Calculated properties

CeNI (space group P4/nmm)
functional: r2SCAN+D3(BJ)
heat of formation: -1.90 eV/atom

cubic WO2 (space group Fm-3m, no. 225)
functional: WC
lowest q = 0 optical phonon frequency ν_opt (minus sign if imaginary): -66.34 cm^-1

RbKSe6At2 (space group R3)
functional: PET-MAD-S 1.6 (machine-learned potential)
lowest q = 0 optical phonon frequency ν_opt (minus sign if imaginary): 12.04 cm^-1

monoclinic InAsSb2Se2Te4 (space group Pm, no. 6)
functional: rVV10
calculated band gap: 0.00 eV